La2Pd2Pt (space group Immm, no. 71) / DFT-PBEsol / Debye temperature ΘD from the average sound velocity: 188.7 K
Al2CuRh3 (space group P4/mmm, no. 123), V_{Rh} (q = 0) center (8-fold site), 24-atom cell / hybrid DFT (HSE06) / average DOS within approximately ±0.4 eV of the Fermi level: 0.295 states/eV per atom
As2BiLu2SbY2 (space group P2/m, no. 10) / DFT (r2SCAN) / theoretical density: 7.839 g/cm^3 / mean NN distance: 2.945 angstrom / a-axis length: 7.291 angstrom / lattice parameter b: 4.206 angstrom / lattice parameter c: 7.378 angstrom / β (conventional cell): 109.2 deg
K2HfTaO6 (space group Fm-3m), neutral N interstitial, 40-atom cell, from the pure elements / PET-MAD-S 1.6 (machine-learned potential) / ΔEf: 0.58 eV
RuNi (space group P3m1), (11-20) surface, 3.9 Å film / DFT (r2SCAN) (remark: doubtful: it includes the strain energy of another functional's geometry) / surface formation energy: 2.70 J/m²
4H-silicon carbide (space group P63mc, no. 186), Cl_{C} center (site 1 of 2), 1 in 16 / GFN1-xTB (tight binding) / calculated widest gap in the density of states around EF: 1.399 eV / calculated energy of the lowest unoccupied state relative to the highest occupied state: 0.000 eV [experiment: undoped SiC (4H, P63mc): band gap 3.27 eV (298 K)]
BeHg2S3 (space group Cmc21) / DFT-PBEsol / G_VRH: 25.62 GPa / modulus of elasticity (Hill average): 68.57 GPa / highest zone-center phonon frequency of the computed cell: 532.6 cm⁻¹ / Hill-averaged Poisson ratio: 0.338 / polycrystalline longitudinal elastic wave velocity vl: 3.944 km/s / polycrystalline transverse sound velocity: 1.949 km/s
As2Cu4Y (space group P42/mnm, no. 136), (001) facet, 9.7 Å film / DFT (r2SCAN) / work function: 4.01 eV
Rh2PtIn (space group I4/mmm), neutral In vacancy, 32-atom cell, from the pure elements / vdW-DF-cx (remark: doubtful: it includes the strain energy of another functional's geometry) / ΔEf: 3.03 eV
NbS3SeW (space group Pm, no. 6), nanosheet, 1 layer / r2SCAN+D3(BJ) / mean NN distance: 2.437 angstrom / thickness between the outermost atoms: 3.251 angstrom / a-axis length: 3.299 angstrom / lattice parameter b: 5.715 angstrom
InAl3P2As2 (space group Amm2), neutral As vacancy (next to 2 Al and 2 In), 32-atom cell / DFT (LDA) / calculated widest gap in the density of states around EF: 0.758 eV / calculated energy of the lowest unoccupied state relative to the highest occupied state: 0.000 eV
titanium monofluoride, Br_{F} center in a sheet, 1 in 18 / hybrid DFT (HSE06) / average DOS within approximately ±0.4 eV of the Fermi level: 0.269 states/eV per atom